crystal	symmetry	system	functional	remark	result
Sn<sub>3</sub>O<sub>4</sub>	#14	point defect Fe<sub>Sn</sub> (3-fold site), substitution level 1/12	DFT-PBEsol	-	total magnetization of the cell 4 Bohr magnetons; maximum atom-resolved spin moment 3.710 Bohr magnetons
δ-AuSn	P63/mmc	Li substituting for Au, 1 in 16	hybrid DFT (HSE06)	doubtful	DOS near E<sub>F</sub> (about ±0.4 eV) 0.273 states/eV per atom
NbPt<sub>12</sub>Al<sub>3</sub>	#123	point defect V<sub>Pt</sub><sup>0</sup> (site 4 of 5), 32-site supercell, all Δμ = 0 relative to the elemental phases	r²SCAN-L	doubtful: it includes the strain energy of another functional's geometry	formation energy 1.22 eV
SrTiO<sub>3</sub>	#11	(010) surface, 7.7 Å thin film	DFT (r2SCAN)	-	surface energy per unit area 0.83 J m⁻²